Formula & Space group & Theory & Result \\
\hline
hexagonal ScNiSn & P-62m, no. 189 & r2SCAN & Δa/a (%) per 1% ΔV/V 0.28; relative change in cell parameter c (%) for a relative volume change of 1% 0.44 \\
NaTiO(PO4) & P21/c & r2SCAN & Δa/a (%) per 1% ΔV/V 0.54; Δb/b (%) per 1% ΔV/V 0.14; relative change in cell parameter c (%) for a relative volume change of 1% 0.44 \\
triclinic SrGa₂(P₂O₇)₂ & P-1, no. 2 & r2SCAN & Δa/a (%) per 1% ΔV/V 0.32; Δb/b (%) per 1% ΔV/V 0.10; relative change in cell parameter c (%) for a relative volume change of 1% 0.47 \\
rutile tantalum dioxide & - & r2SCAN & Δa/a (%) per 1% ΔV/V 0.30; relative change in cell parameter c (%) for a relative volume change of 1% 0.39 \\
tetragonal CaRh₂P₂ & I4/mmm, no. 139 & r2SCAN & Δa/a (%) per 1% ΔV/V 0.35; relative change in cell parameter c (%) for a relative volume change of 1% 0.30 \\
niobium tin carbide MAX phase & - & r2SCAN & Δa/a (%) per 1% ΔV/V 0.37; relative change in cell parameter c (%) for a relative volume change of 1% 0.27 \\
tetragonal SrAu₂Ge₂ & I4/mmm, no. 139 & r2SCAN & Δa/a (%) per 1% ΔV/V 0.38; relative change in cell parameter c (%) for a relative volume change of 1% 0.25 \\
tetragonal ordered Mg₀.₂₅Hg₀.₇₅Te & I-42m, no. 121 & r2SCAN+rVV10 & Δa/a (%) per 1% ΔV/V 0.34; relative change in cell parameter c (%) for a relative volume change of 1% 0.33 \\
Bi2WO6 & Aea2 & r2SCAN & Δa/a (%) per 1% ΔV/V 0.19; Δb/b (%) per 1% ΔV/V 0.45; relative change in cell parameter c (%) for a relative volume change of 1% 0.36 \\
CaFe2O4-type strontium yttrium oxide & - & r2SCAN & Δa/a (%) per 1% ΔV/V 0.49; Δb/b (%) per 1% ΔV/V 0.20; relative change in cell parameter c (%) for a relative volume change of 1% 0.31 \\
tetragonal ScZn₁₂ & I4/mmm, no. 139 & r2SCAN & Δa/a (%) per 1% ΔV/V 0.29; relative change in cell parameter c (%) for a relative volume change of 1% 0.42 \\
rhombohedral Sr₃Sc(BO₃)₃ & R-3, no. 148 & r2SCAN & Δa/a (%) per 1% ΔV/V 0.39; relative change in cell parameter c (%) for a relative volume change of 1% 0.22 \\
hexagonal GST-147 & - & r2SCAN+rVV10 & Δa/a (%) per 1% ΔV/V 0.18; relative change in cell parameter c (%) for a relative volume change of 1% 0.64 \\
hexagonal barium titanate & - & r2SCAN & Δa/a (%) per 1% ΔV/V 0.35; relative change in cell parameter c (%) for a relative volume change of 1% 0.30 \\
monoclinic niobium diantimonide (NbSb₂) & C2/m, no. 12 & r2SCAN & Δa/a (%) per 1% ΔV/V 0.27; Δb/b (%) per 1% ΔV/V 0.42; relative change in cell parameter c (%) for a relative volume change of 1% 0.33 \\
Ruddlesden-Popper Sr₂FeO₄ & - & r2SCAN+U & Δa/a (%) per 1% ΔV/V 0.36; relative change in cell parameter c (%) for a relative volume change of 1% 0.29 \\
rhombohedral Y₂CBr₂ & R-3m, no. 166 & r2SCAN+rVV10 & Δa/a (%) per 1% ΔV/V 0.15; relative change in cell parameter c (%) for a relative volume change of 1% 0.69 \\
Zr5S8 & R-3m & r2SCAN & Δa/a (%) per 1% ΔV/V 0.27; relative change in cell parameter c (%) for a relative volume change of 1% 0.46 \\
hexagonal V₂Cu₃Sb₄ & P6₃/mmc, no. 194 & r2SCAN & Δa/a (%) per 1% ΔV/V 0.32; relative change in cell parameter c (%) for a relative volume change of 1% 0.35 \\
tetragonal AgCd₂AlTe₄ & I-42m, no. 121 & r2SCAN+rVV10 & Δa/a (%) per 1% ΔV/V 0.33; relative change in cell parameter c (%) for a relative volume change of 1% 0.34 \\
tetragonal Zn₂VO(PO₄)₂ & I4cm, no. 108 & r2SCAN+U & Δa/a (%) per 1% ΔV/V 0.26; relative change in cell parameter c (%) for a relative volume change of 1% 0.48 \\
monoclinic Ba₂Cu₂O₃ & C2/m, no. 12 & r2SCAN & Δa/a (%) per 1% ΔV/V 0.07; Δb/b (%) per 1% ΔV/V 0.42; relative change in cell parameter c (%) for a relative volume change of 1% 0.43 \\
tetragonal Hf₃SiO₈ & I-42m, no. 121 & r2SCAN & Δa/a (%) per 1% ΔV/V 0.28; relative change in cell parameter c (%) for a relative volume change of 1% 0.44 \\
Tl2Zr3OF12 & R-3m & r2SCAN & Δa/a (%) per 1% ΔV/V 0.19; relative change in cell parameter c (%) for a relative volume change of 1% 0.63 \\
orthorhombic LaNiSn₂ & Cmcm, no. 63 & r2SCAN & Δa/a (%) per 1% ΔV/V 0.45; Δb/b (%) per 1% ΔV/V 0.26; relative change in cell parameter c (%) for a relative volume change of 1% 0.30 \\
B-type yttrium oxide & - & r2SCAN & Δa/a (%) per 1% ΔV/V 0.49; Δb/b (%) per 1% ΔV/V 0.24; relative change in cell parameter c (%) for a relative volume change of 1% 0.31 \\
tetragonal ordered Fe₃Ge₀.₅Si₀.₅ & P4/mmm, no. 123 & r2SCAN & Δa/a (%) per 1% ΔV/V 0.59; relative change in cell parameter c (%) for a relative volume change of 1% -0.18 \\
tetragonal copper metaborate (CuB₂O₄) & I-42d, no. 122 & r2SCAN & Δa/a (%) per 1% ΔV/V 0.30; relative change in cell parameter c (%) for a relative volume change of 1% 0.40 \\
hexagonal Zr₅Sn₃P & P6₃/mcm, no. 193 & r2SCAN & Δa/a (%) per 1% ΔV/V 0.28; relative change in cell parameter c (%) for a relative volume change of 1% 0.44 \\
orthorhombic Ag₂GeS₃ & Cmc2₁, no. 36 & r2SCAN & Δa/a (%) per 1% ΔV/V 0.54; Δb/b (%) per 1% ΔV/V 0.18; relative change in cell parameter c (%) for a relative volume change of 1% 0.28 \\
C14 MoBe2 & P63/mmc & r2SCAN & Δa/a (%) per 1% ΔV/V 0.33; relative change in cell parameter c (%) for a relative volume change of 1% 0.33 \\
tetragonal BaCu₂O₂ & I4₁/amd, no. 141 & r2SCAN & Δa/a (%) per 1% ΔV/V 0.47; relative change in cell parameter c (%) for a relative volume change of 1% 0.07 \\